{"formula": "bare Mo(110) versus amorphous Ta2O5 with 4.7 OH per nm²", "case": "initial uptake of MoO2Cl2 after the inhibitor 3-hexyne (100 Pa; a layer with a one-molecule gap in each cell wherever it stays), precursor at 10 Pa", "xc": "transition-state theory on r2SCAN+rVV10 (no better than guessing on published processes)", "remark": "this method missed its lab check on sticking probabilities; first steps on ideal surfaces, not a film's selectivity; one patch of a glass that a learned potential made; the slab has a lower form; this approach missed its lab check on selectivity; uptake on Mo(110) may be too high; uptake on Ta2O5 may be too high", "log10 of the ratio of the uptake rate on Mo(110) to that on Ta2O5 at 250 °C": 0.0, "log10 of the ratio of the uptake rate on Mo(110) to that on Ta2O5 at 400 °C": 0.0, "log10 of the ratio of the uptake rate on Mo(110) to that on Ta2O5 at 550 °C": 0.0}